formula  space group  system  expt.  theory  computed direct band gap [eV]
Zr3N4  R-3m, rhombohedral  under biaxial strain of -1.6% in the (0001) plane  unstrained Zr3N4 (cubic (c-Zr3N4), I-43d): band gap = 1.6 eV  evGW0@r2SCAN  1.792
ScAuO2  P63/mmc, hexagonal  +1% biaxial strain in (0001), no Poisson relaxation  -  LDA  1.920
GeSiC2  P-6m2, hexagonal  -  -  M11  6.715
SbSeBr  P63mc  on the lattice of SbSeCl  -  r2SCANh  1.260